{"formula": "tetragonal Hf-Zr-Rh compound HfZr2Rh", "sg": "P4/mmm", "xc": "HSE06", "elastic stiffness c13 [GPa]": 96.43, "elastic stiffness c33 [GPa]": 171.5, "elastic stiffness c44 [GPa]": 47.56, "Poisson's ratio (Hill)": 0.343, "speed of sound (longitudinal, polycrystalline) [km s⁻¹]": 4.434, "transverse wave speed c_T in a polycrystalline solid [km s⁻¹]": 2.170}
{"formula": "tetragonal nickel iron zinc nitride (NiFe2ZnN)", "sg": "P4/mmm", "xc": "PBEsol", "elastic stiffness c13 [GPa]": 121.5, "elastic stiffness c33 [GPa]": 363.2, "elastic stiffness c44 [GPa]": 84.06, "highest spin moment of any atom [μB]": 1.698, "Poisson's ratio (Hill)": 0.288, "speed of sound (longitudinal, polycrystalline) [km s⁻¹]": 6.379}
{"formula": "tetragonal V-Pd-Zn compound VPd2Zn", "sg": "P4/mmm", "xc": "HSE06", "elastic stiffness c13 [GPa]": 134.6, "elastic stiffness c33 [GPa]": 252.2, "elastic stiffness c44 [GPa]": 99.57, "Poisson's ratio (Hill)": 0.304, "speed of sound (longitudinal, polycrystalline) [km s⁻¹]": 5.420, "transverse wave speed c_T in a polycrystalline solid [km s⁻¹]": 2.874}
{"formula": "tetragonal CaSiN2", "sg": "I-42d", "xc": "PBEsol", "elastic stiffness c13 [GPa]": 109.7, "elastic stiffness c33 [GPa]": 133.4, "elastic stiffness c44 [GPa]": 111.1, "Poisson's ratio (Hill)": 0.269, "speed of sound (longitudinal, polycrystalline) [km s⁻¹]": 8.585, "transverse wave speed c_T in a polycrystalline solid [km s⁻¹]": 4.829}
{"formula": "Ba2CdSe2F2", "sg": "P-4m2", "xc": "LDA", "elastic stiffness c13 [GPa]": 46.10, "elastic stiffness c33 [GPa]": 66.65, "elastic stiffness c44 [GPa]": 35.34, "Poisson's ratio (Hill)": 0.296, "speed of sound (longitudinal, polycrystalline) [km s⁻¹]": 4.004, "transverse wave speed c_T in a polycrystalline solid [km s⁻¹]": 2.155}
{"formula": "Mg2AlGa3O8", "sg": "R-3m", "xc": "PBEsol", "elastic stiffness c13 [GPa]": 98.10, "elastic stiffness c33 [GPa]": 331.9, "elastic stiffness c44 [GPa]": 72.27, "Poisson's ratio (Hill)": 0.300, "speed of sound (longitudinal, polycrystalline) [km s⁻¹]": 7.755, "transverse wave speed c_T in a polycrystalline solid [km s⁻¹]": 4.142}
{"formula": "trigonal Si5Sn", "sg": "P3m1", "xc": "HSE06", "elastic stiffness c13 [GPa]": 38.05, "elastic stiffness c33 [GPa]": 182.5, "elastic stiffness c44 [GPa]": 51.40, "Poisson's ratio (Hill)": 0.222, "empirically estimated Vickers hardness [GPa]": 8.686, "speed of sound (longitudinal, polycrystalline) [km s⁻¹]": 7.069}
{"formula": "rhombohedral Al7As3Sb4", "sg": "R3m", "xc": "PBEsol", "elastic stiffness c13 [GPa]": 32.55, "elastic stiffness c33 [GPa]": 118.0, "elastic stiffness c44 [GPa]": 28.21, "Poisson's ratio (Hill)": 0.271, "empirically estimated Vickers hardness [GPa]": 4.870, "speed of sound (longitudinal, polycrystalline) [km s⁻¹]": 5.038}
{"formula": "rhombohedral ordered GeS0.2Se0.6Te0.2", "sg": "R3m", "xc": "PBEsol", "remark": "doubtful: it relaxed to a cell whose proportions differ from the given one's by over 8%", "elastic stiffness c13 [GPa]": 29.60, "elastic stiffness c33 [GPa]": 56.30, "elastic stiffness c44 [GPa]": 38.52, "Poisson's ratio (Hill)": 0.232, "speed of sound (longitudinal, polycrystalline) [km s⁻¹]": 3.988, "transverse wave speed c_T in a polycrystalline solid [km s⁻¹]": 2.355}
{"formula": "tetragonal Ta-Zn compound TaZn", "sg": "P4/mmm", "xc": "PBEsol", "elastic stiffness c13 [GPa]": 131.0, "elastic stiffness c33 [GPa]": 219.7, "elastic stiffness c44 [GPa]": 135.2, "ħω_p (directional average) [eV]": 5.943, "ω_p (basal plane) [eV]": 6.776, "directionally averaged resistivity–mean free path product [10⁻¹⁶ Ω m²]": 10.23}
{"formula": "tetragonal Al3P2As", "sg": "I-4m2", "xc": "PBEsol", "elastic stiffness c13 [GPa]": 62.21, "elastic stiffness c33 [GPa]": 120.3, "elastic stiffness c44 [GPa]": 56.57, "Poisson's ratio (Hill)": 0.274, "empirically estimated Vickers hardness [GPa]": 6.576, "speed of sound (longitudinal, polycrystalline) [km s⁻¹]": 7.023}
{"formula": "tetragonal Mg-Pt-Ga compound MgPt2Ga", "sg": "I4/mmm", "xc": "PBEsol", "elastic stiffness c13 [GPa]": 135.0, "elastic stiffness c33 [GPa]": 230.1, "elastic stiffness c44 [GPa]": 76.78, "ħω_p (directional average) [eV]": 6.844, "ω_p (basal plane) [eV]": 5.266, "Drude ħω_p (c-axis component) [eV]": 9.224}
{"formula": "rhombohedral lanthanum thallium sulfide (LaTlS2)", "sg": "R3m", "xc": "PBEsol", "elastic stiffness c13 [GPa]": 28.05, "elastic stiffness c33 [GPa]": 55.77, "elastic stiffness c44 [GPa]": 14.98, "Poisson's ratio (Hill)": 0.318, "speed of sound (longitudinal, polycrystalline) [km s⁻¹]": 3.298, "transverse wave speed c_T in a polycrystalline solid [km s⁻¹]": 1.704}
{"formula": "trigonal Al-V-W compound AlVW", "sg": "P3m1", "xc": "PBEsol", "elastic stiffness c13 [GPa]": 107.6, "elastic stiffness c33 [GPa]": 397.1, "elastic stiffness c44 [GPa]": 77.66, "ħω_p (directional average) [eV]": 3.733, "ω_p (basal plane) [eV]": 3.977, "Drude ħω_p (c-axis component) [eV]": 3.189}
{"formula": "Ba2AgAs", "sg": "R-3m", "xc": "LDA", "elastic stiffness c13 [GPa]": 22.88, "elastic stiffness c33 [GPa]": 28.39, "elastic stiffness c44 [GPa]": 20.74, "Poisson's ratio (Hill)": 0.295, "speed of sound (longitudinal, polycrystalline) [km s⁻¹]": 2.905, "transverse wave speed c_T in a polycrystalline solid [km s⁻¹]": 1.566}
{"formula": "Zr2TiVN4", "sg": "I4/mmm", "xc": "PBEsol", "remark": "not the ground state", "elastic stiffness c13 [GPa]": 107.6, "elastic stiffness c33 [GPa]": 611.6, "elastic stiffness c44 [GPa]": 127.3, "highest spin moment of any atom [μB]": 1.056, "Poisson's ratio (Hill)": 0.241, "speed of sound (longitudinal, polycrystalline) [km s⁻¹]": 8.488}
{"formula": "rhombohedral beryllium zinc selenide (BeZn4Se5)", "sg": "R3m", "xc": "PBEsol", "elastic stiffness c13 [GPa]": 39.65, "elastic stiffness c33 [GPa]": 129.3, "elastic stiffness c44 [GPa]": 27.65, "Poisson's ratio (Hill)": 0.299, "speed of sound (longitudinal, polycrystalline) [km s⁻¹]": 4.581, "transverse wave speed c_T in a polycrystalline solid [km s⁻¹]": 2.453}
{"formula": "tetragonal lithium mercury indium telluride (Li3Hg2In3Te8)", "sg": "P-4", "xc": "PBEsol", "elastic stiffness c13 [GPa]": 25.12, "elastic stiffness c33 [GPa]": 40.55, "elastic stiffness c44 [GPa]": 15.72, "Poisson's ratio (Hill)": 0.331, "speed of sound (longitudinal, polycrystalline) [km s⁻¹]": 2.793, "transverse wave speed c_T in a polycrystalline solid [km s⁻¹]": 1.405}
{"formula": "rhombohedral Sr-Ir-Zn compound SrIr2Zn", "sg": "R-3m", "xc": "PBEsol", "elastic stiffness c13 [GPa]": 10.74, "elastic stiffness c33 [GPa]": 137.9, "elastic stiffness c44 [GPa]": 7.29, "ω_p (basal plane) [eV]": 2.969, "Drude ħω_p (c-axis component) [eV]": 1.101, "directionally averaged resistivity–mean free path product [10⁻¹⁶ Ω m²]": 22.02}
{"formula": "tetragonal indium gallium aluminum phosphide (In2Ga3AlP6)", "sg": "P-4m2", "xc": "PBEsol", "elastic stiffness c13 [GPa]": 58.92, "elastic stiffness c33 [GPa]": 118.7, "elastic stiffness c44 [GPa]": 55.12, "Poisson's ratio (Hill)": 0.268, "empirically estimated Vickers hardness [GPa]": 6.496, "speed of sound (longitudinal, polycrystalline) [km s⁻¹]": 5.734}
{"formula": "trigonal barium tin telluride (Ba2SnTe3)", "sg": "P-3m1", "xc": "PBEsol", "elastic stiffness c13 [GPa]": 29.56, "elastic stiffness c33 [GPa]": 53.11, "elastic stiffness c44 [GPa]": 31.34, "Poisson's ratio (Hill)": 0.277, "speed of sound (longitudinal, polycrystalline) [km s⁻¹]": 3.298, "transverse wave speed c_T in a polycrystalline solid [km s⁻¹]": 1.833}
{"formula": "rhombohedral calcium mercury oxide (Ca2HgO3)", "sg": "R-3m", "xc": "PBEsol", "elastic stiffness c13 [GPa]": 60.67, "elastic stiffness c33 [GPa]": 245.2, "elastic stiffness c44 [GPa]": 3.85, "Poisson's ratio (Hill)": 0.397}
{"formula": "tetragonal ordered Mg0.25Cd0.25Zn0.5Se", "sg": "P-42m", "xc": "PBEsol", "elastic stiffness c13 [GPa]": 48.48, "elastic stiffness c33 [GPa]": 77.24, "elastic stiffness c44 [GPa]": 27.56, "Poisson's ratio (Hill)": 0.339, "speed of sound (longitudinal, polycrystalline) [km s⁻¹]": 4.127, "transverse wave speed c_T in a polycrystalline solid [km s⁻¹]": 2.035}
{"formula": "AgCuAl2Se4", "sg": "I-42m", "xc": "HISS", "elastic stiffness c13 [GPa]": 53.02, "elastic stiffness c33 [GPa]": 86.24, "elastic stiffness c44 [GPa]": 31.59, "Poisson's ratio (Hill)": 0.330, "speed of sound (longitudinal, polycrystalline) [km s⁻¹]": 4.520, "transverse wave speed c_T in a polycrystalline solid [km s⁻¹]": 2.277}
{"formula": "tetragonal Co-Ni-Au compound Co4NiAu", "sg": "P4/mmm", "xc": "r2SCAN", "elastic stiffness c13 [GPa]": 153.5, "elastic stiffness c33 [GPa]": 215.5, "elastic stiffness c44 [GPa]": 97.71, "highest spin moment of any atom [μB]": 1.994, "Poisson's ratio (Hill)": 0.321, "speed of sound (longitudinal, polycrystalline) [km s⁻¹]": 5.067}
{"formula": "rhombohedral YGaCO", "sg": "R-3m", "xc": "PBEsol", "elastic stiffness c13 [GPa]": 96.38, "elastic stiffness c33 [GPa]": 252.1, "elastic stiffness c44 [GPa]": 89.10, "Poisson's ratio (Hill)": 0.241, "speed of sound (longitudinal, polycrystalline) [km s⁻¹]": 7.061, "transverse wave speed c_T in a polycrystalline solid [km s⁻¹]": 4.125}
{"formula": "tetragonal beryllium indium aluminum selenide (BeInAlSe4)", "sg": "I-4", "xc": "PBEsol", "elastic stiffness c13 [GPa]": 32.16, "elastic stiffness c33 [GPa]": 62.93, "elastic stiffness c44 [GPa]": 35.46, "Poisson's ratio (Hill)": 0.247, "speed of sound (longitudinal, polycrystalline) [km s⁻¹]": 4.048, "transverse wave speed c_T in a polycrystalline solid [km s⁻¹]": 2.345}
{"formula": "hexagonal Ba-Ag compound BaAg2", "sg": "P6/mmm", "xc": "PBEsol", "elastic stiffness c13 [GPa]": 25.89, "elastic stiffness c33 [GPa]": 38.74, "elastic stiffness c44 [GPa]": 18.83, "Poisson's ratio (Hill)": 0.315, "speed of sound (longitudinal, polycrystalline) [km s⁻¹]": 2.962, "transverse wave speed c_T in a polycrystalline solid [km s⁻¹]": 1.538}
{"formula": "Ag2AuIn", "sg": "P4/mmm", "xc": "PBEsol", "elastic stiffness c13 [GPa]": 98.41, "elastic stiffness c33 [GPa]": 135.7, "elastic stiffness c44 [GPa]": 35.47, "ħω_p (directional average) [eV]": 8.367, "ω_p (basal plane) [eV]": 8.608, "Drude ħω_p (c-axis component) [eV]": 7.861}
{"formula": "trigonal RbPbSbCl6", "sg": "P312", "xc": "PBEsol+D3", "remark": "doubtful: it relaxed to a cell whose proportions differ from the given one's by over 8%", "elastic stiffness c13 [GPa]": 12.79, "elastic stiffness c33 [GPa]": 17.30, "elastic stiffness c44 [GPa]": 4.61, "Poisson's ratio (Hill)": 0.413, "speed of sound (longitudinal, polycrystalline) [km s⁻¹]": 2.470, "transverse wave speed c_T in a polycrystalline solid [km s⁻¹]": 0.951}
{"formula": "RbSbTe2", "sg": "R3m", "xc": "PBEsol", "elastic stiffness c13 [GPa]": 19.16, "elastic stiffness c33 [GPa]": 48.86, "elastic stiffness c44 [GPa]": 17.12, "Poisson's ratio (Hill)": 0.276, "speed of sound (longitudinal, polycrystalline) [km s⁻¹]": 3.023, "transverse wave speed c_T in a polycrystalline solid [km s⁻¹]": 1.681}
{"formula": "trigonal Al3As2P", "sg": "P3m1", "xc": "PBEsol", "elastic stiffness c13 [GPa]": 40.12, "elastic stiffness c33 [GPa]": 149.6, "elastic stiffness c44 [GPa]": 36.79, "Poisson's ratio (Hill)": 0.269, "empirically estimated Vickers hardness [GPa]": 6.315, "speed of sound (longitudinal, polycrystalline) [km s⁻¹]": 6.340}